At the r2SCAN+U level, MoBiF6 (space group #148) shows a Mo magnetic moment of 1.77 μB. At the r2SCAN meta-GGA level, IrK4O6 (space group #167) shows an Ir magnetic moment of 0.31 μB. According to r2SCAN meta-GGA, Zn3Pt4Fe (space group #51) has a Fe magnetic moment of 3.40 μB. At the r2SCAN meta-GGA level, Pt3MnCa2Ge4 (space group #115) shows a Mn magnetic moment of 3.72 μB. According to r2SCAN+rVV10, UCe3Tl3S8 (space group #166) has a Ce magnetic moment of 0.98 μB and a U magnetic moment of 1.90 μB. According to r2SCAN+rVV10, Pu2Tl2TeSe6 (space group #12) has a Pu magnetic moment of 4.82 μB. According to r2SCAN meta-GGA, CrRu3Ir12 (space group P4/mmm) has a Cr magnetic moment of 2.47 μB. According to r2SCAN meta-GGA, Eu6TaO12 (space group R-3) has a Eu magnetic moment of 5.89 μB. At the r2SCAN meta-GGA level, Ni3Co2 (space group #139) shows a Co magnetic moment of 2.01 μB. According to r2SCAN+rVV10, CrBi2Na3Se6 (space group #12) has a Cr magnetic moment of 2.97 μB. At the r2SCAN+rVV10 level, ThMnCsS3 (space group #63) shows a Mn magnetic moment of 3.70 μB and a Th magnetic moment of -0.07 μB. At the r2SCAN+U level, CuCr3P4O16 (space group #6) shows a Cu magnetic moment of -0.94 μB.